DFT results

## Tl24PbHg7Br40 in I-4m2, (101) surface
r2SCAN results
surface energy per unit area: 0.1 J/m^2

## ordered GeTe0.875Se0.125 (01-15) in R3m
r²SCAN+D4 results
surface energy per unit area: 0.3 J/m^2

## Ho1 Rh2 (311) in Fd-3m
r2SCAN results
surface energy per unit area: 2.0 J/m^2

## N1 Ta1 (10-10) in P-62m
r2SCAN results
surface energy per unit area: 3.3 J/m^2

## As2 Ca2 Cd1 (130) in Cmc2_1
r2SCAN results
surface energy per unit area: 0.7 J/m^2

## In2 Mg1 S4 (211) in P4_122
r²SCAN+rVV10 results
surface energy per unit area: 0.7 J/m^2

## Fe13 Mn3 (031) in Amm2
r2SCAN results
surface energy per unit area: 2.4 J/m^2

## Pb5Bi3 in I4/mcm, (101) surface
r²SCAN+rVV10 results
remark: perhaps lowered by a distortion
surface energy per unit area: 0.5 J/m^2

## La3 Ni1 (010) in Pnma
r2SCAN results
surface energy per unit area: 0.8 J/m^2

## Cu1 F6 Na3 (11-23) in R-3
r²SCAN+U+rVV10 results
remark: may be polar
surface energy per unit area: 0.7 J/m^2

## Si1 Te3 Tl3 (110) in P-1
r²SCAN+rVV10 results
surface energy per unit area: 0.2 J/m^2

## Ga20 La11 Lu1 O48 (001) in F222
r2SCAN results
surface energy per unit area: 1.3 J/m^2

## perovskite CsCaF3 (310)
r2SCAN results
surface energy per unit area: 0.6 J/m^2

## Li1 Nb7 O12 (100) in P2_1/c
r2SCAN results
surface energy per unit area: 1.4 J/m^2

## Tm2Ni12As7 in P-6, (12-31) surface, no spin
r2SCAN results
surface energy per unit area: 1.2 J/m^2

## Cu2 Ge1 Te3 (101) in Imm2
r2SCAN results
surface energy per unit area: 0.3 J/m^2

## PbCuAsS3 in Pmn21, (001) surface
r²SCAN+rVV10 results
surface energy per unit area: 0.5 J/m^2

## C1 Ga1 Hf3 (130) in Cmcm
r2SCAN results
surface energy per unit area: 2.0 J/m^2

## La1 Ni1 O6 Ru1 Sr1 (11-2) in Cm
r2SCAN results
surface energy per unit area: 1.4 J/m^2

## Be5 Co3 (100) in Im-3m, nonmagnetic calculation
r2SCAN results
surface energy per unit area: 2.9 J/m^2

## Ac2 Sn1 Te1 (100) in I4_1/amd
r²SCAN+rVV10 results
surface energy per unit area: 0.6 J/m^2

## ordered Hf0.5Ti0.5N (101) in C2/m
r2SCAN results
surface energy per unit area: 1.6 J/m^2

## Si1 Ta1 Ti1 (130) in Fddd
r2SCAN results
surface energy per unit area: 2.6 J/m^2

## Rh5Ga6 in Immm, (001) surface
r2SCAN results
surface energy per unit area: 1.2 J/m^2

## Bi3 In1 Zr5 (11-22) in P6_3/mcm
r2SCAN results
surface energy per unit area: 1.1 J/m^2

## B2 F1 Gd1 O4 (111) in P2_1/c
r2SCAN results
surface energy per unit area: 0.8 J/m^2

## Bi1 Li1 Mg1 O4 (100) in Imma
r2SCAN results
surface energy per unit area: 1.0 J/m^2

## HfNb2C3 in C2/m, (131) surface
r2SCAN results
surface energy per unit area: 1.7 J/m^2

## Ga3 Ti4 Zn1 (102) in Fmmm
r2SCAN results
surface energy per unit area: 1.7 J/m^2

## Al15 As1 Cu16 S16 Se16 (20-3) in C2
r2SCAN results
surface energy per unit area: 0.5 J/m^2

## La3Pd4Ga7 in C2/m, (20-1) surface
r2SCAN results
surface energy per unit area: 1.0 J/m^2

## In2 Sn1 Y1 (001) in P4/mmm
r2SCAN results
surface energy per unit area: 0.7 J/m^2